First-principles data

HISS run on oxygen vacancy near the a-La2O3/a-SiO2 interface, layer: amorphous La2O3, distance from interface 1: 6.1 Å, bonded atoms: 4 La (remark: one site in one model; a nearby site is lower; a lower state of another sort isn't counted; includes a wider rearrangement of the stack; not converged with the cell's size; a lower structure may be missing; the same calculation in HSE06 missed its lab check) finished: (+2/+1) charge transition level above the VBM of amorphous La2O3 = 3.75 eV